{"formula": "melt-quenched amorphous InGaZnO₄ (quench rate 270 K/ps)", "case": "Ga atom (bonded to 4 O; 2.81 Å from the defect) at interstitial H (charge -1; as a hydroxyl; nearest metals In at 2.6 Å, In at 2.7 Å, Ga at 2.8 Å, In at 2.8 Å and In at 3.0 Å)", "xc": "DFT (r2SCAN)", "remark": "not checked against measurements; a learned potential made the glass; metals trap two of the electrons, and in HSE06 such forms are almost never as stable as charge +1; includes a lasting rearrangement of the glass; without the cell's charged background, about 0.2 eV higher per unit of positive charge; with the core hole its sign may differ", "initial-state Ga 1s binding-energy shift (relative to its element's mean in the defect-free film) [eV]": 0.09, "initial-state Ga 1s binding-energy shift (relative to the same atom without the defect) [eV]": -0.08}
{"formula": "amorphous InGaO_x (In/Ga = 1/2)", "case": "Ga atom (bonded to 5 O; 3.84 Å from the defect) at interstitial H (charge -1; as H on metal; nearest metals In at 1.9 Å, In at 1.9 Å, Ga at 2.7 Å, Ga at 2.8 Å and Ga at 3.3 Å)", "xc": "DFT (r2SCAN)", "remark": "not checked against measurements; a learned potential made the glass; usually not the lowest form at this charge; without the cell's charged background, about 0.2 eV higher per unit of positive charge; with the core hole its sign may differ", "initial-state Ga 1s binding-energy shift (relative to its element's mean in the defect-free film) [eV]": -0.31, "initial-state Ga 1s binding-energy shift (relative to the same atom without the defect) [eV]": -0.07}
{"formula": "amorphous In-Ga-Zn-O (In:Ga:Zn = 1:3:2)", "case": "Ga atom (bonded to 4 O; 2.59 Å from the defect) at an O vacancy (charge 0; the missing O was bonded to 1 In, 1 Ga and 1 Zn; nearest metals Zn at 1.7 Å, In at 2.0 Å, Ga at 2.6 Å, Zn at 3.2 Å and Ga at 3.6 Å)", "xc": "DFT (r2SCAN)", "remark": "not checked against measurements; a learned potential made the glass; with the core hole its sign may differ", "initial-state Ga 1s binding-energy shift (relative to its element's mean in the defect-free film) [eV]": 0.65, "initial-state Ga 1s binding-energy shift (relative to the same atom without the defect) [eV]": 0.41}
{"formula": "Ga₂O₃ with an amorphous structure", "case": "Ga atom (bonded to 5 O and 1 H; to 5 O without the defect; 2.06 Å from the defect) at interstitial H (charge -1; as H on metal; nearest metals Ga at 1.6 Å, Ga at 2.1 Å, Ga at 2.8 Å, Ga at 2.8 Å and Ga at 3.5 Å)", "xc": "DFT (r2SCAN)", "remark": "not checked against measurements; a learned potential made the glass; usually not the lowest form at this charge; without the cell's charged background, about 0.2 eV higher per unit of positive charge; with the core hole its sign may differ", "initial-state Ga 1s binding-energy shift (relative to its element's mean in the defect-free film) [eV]": 0.05, "initial-state Ga 1s binding-energy shift (relative to the same atom without the defect) [eV]": -0.17}